We ran mBEEF on a V<sub>B</sub><sup>×</sup> center in AuPd<sub>6</sub>Ba<sub>2</sub>B (space group R-3m) (supercell size: 40 atoms) and found that its DOS within ~0.4 eV of E<sub>F</sub> is 0.384 states/eV per atom.

When CrCuAl2 (space group P4/mmm) is calculated with HSE06, the DOS within ~0.4 eV of E<sub>F</sub> is 0.305 states/eV per atom, the spin polarization near E<sub>F</sub> is -0.96 % and the highest spin magnetic moment among all atomic sites is 3.532 Bohr magnetons.